First-principles data

| crystal | space group | case | functional | remark | result |
|---|---|---|---|---|---|
| Ag2 Mg1 Se4 Si1 | #121 | hole carriers | r2SCAN + spin-orbit coupling | - | Seebeck coefficient α for a doping density of 1e+18/cm³ at 900 K 750 μV K⁻¹; Seebeck coefficient α for a doping density of 1e+19/cm³ at 900 K 560 μV K⁻¹; Seebeck coefficient α for a doping density of 1e+20/cm³ at 900 K 362 μV K⁻¹; Seebeck coefficient α for a doping density of 1e+21/cm³ at 900 K 174 μV K⁻¹ |
| Ba3Bi2O6 | P-1 | electrons | HSE06 + spin-orbit coupling | - | Seebeck coefficient α for a doping density of 1e+18/cm³ at 900 K -745 μV K⁻¹; Seebeck coefficient α for a doping density of 1e+19/cm³ at 900 K -547 μV K⁻¹; Seebeck coefficient α for a doping density of 1e+20/cm³ at 900 K -349 μV K⁻¹; Seebeck coefficient α for a doping density of 1e+21/cm³ at 900 K -153 μV K⁻¹ |
| copper gold sulfide (CuAuS4) | #13 | mobile electrons | HSE06 + spin-orbit coupling | - | Seebeck coefficient α for a doping density of 1e+18/cm³ at 900 K -137 μV K⁻¹; Seebeck coefficient α for a doping density of 1e+19/cm³ at 900 K -471 μV K⁻¹; Seebeck coefficient α for a doping density of 1e+20/cm³ at 900 K -319 μV K⁻¹; Seebeck coefficient α for a doping density of 1e+21/cm³ at 900 K -132 μV K⁻¹ |
| Ag2 Ge1 Hg1 S3 Te1 | #8 | mobile electrons | r2SCAN + spin-orbit coupling | The undoped crystal's own electrons and holes change the coefficient by 10 μV/K or more up to 10¹⁸ per cm³ at 600 K and up to 10¹⁹ at 900 K, and the second set's often at heavier doping and lower temperature too. Those values hang on the gap, and on giving electrons and holes the same relaxation time. r2SCAN usually makes a gap too narrow. HSE06 gives these bands a gap of 0.80 eV | Seebeck coefficient α for a doping density of 1e+18/cm³ at 900 K -107 μV K⁻¹; Seebeck coefficient α for a doping density of 1e+19/cm³ at 900 K -142 μV K⁻¹; Seebeck coefficient α for a doping density of 1e+20/cm³ at 900 K -101 μV K⁻¹ |
| Ca2 N1 O3 P1 | #62 | hole carriers | HSE06 + spin-orbit coupling | - | Seebeck coefficient α for a doping density of 1e+18/cm³ at 900 K 724 μV K⁻¹; Seebeck coefficient α for a doping density of 1e+19/cm³ at 900 K 526 μV K⁻¹; Seebeck coefficient α for a doping density of 1e+20/cm³ at 900 K 330 μV K⁻¹; Seebeck coefficient α for a doping density of 1e+21/cm³ at 900 K 149 μV K⁻¹ |
| barium palladium fluoride (BaPdF4) | #140 | hole carriers | HSE06 + spin-orbit coupling | The holes are so heavy that they may hop rather than move in bands, which the calculation assumes | Seebeck coefficient α for a doping density of 1e+18/cm³ at 900 K 846 μV K⁻¹; Seebeck coefficient α for a doping density of 1e+19/cm³ at 900 K 647 μV K⁻¹; Seebeck coefficient α for a doping density of 1e+20/cm³ at 900 K 449 μV K⁻¹; Seebeck coefficient α for a doping density of 1e+21/cm³ at 900 K 247 μV K⁻¹ |
| Cd3 S1 Te2 | #156 | mobile electrons | r2SCAN + spin-orbit coupling | The undoped crystal's own electrons and holes change the coefficient by 10 μV/K or more up to 10¹⁸ per cm³ at 600 K and up to 10¹⁹ at 900 K, and the second set's often at heavier doping and lower temperature too. Those values hang on the gap, and on giving electrons and holes the same relaxation time. r2SCAN usually makes a gap too narrow. HSE06 gives these bands a gap of 0.70 eV | Seebeck coefficient α for a doping density of 1e+18/cm³ at 900 K -167 μV K⁻¹; Seebeck coefficient α for a doping density of 1e+19/cm³ at 900 K -185 μV K⁻¹; Seebeck coefficient α for a doping density of 1e+20/cm³ at 900 K -77 μV K⁻¹ |
| cesium tin bromide (CsSn2Br5) | #140 | hole carriers | HSE06 + spin-orbit coupling | - | Seebeck coefficient α for a doping density of 1e+18/cm³ at 900 K 786 μV K⁻¹; Seebeck coefficient α for a doping density of 1e+19/cm³ at 900 K 588 μV K⁻¹; Seebeck coefficient α for a doping density of 1e+20/cm³ at 900 K 389 μV K⁻¹; Seebeck coefficient α for a doping density of 1e+21/cm³ at 900 K 187 μV K⁻¹ |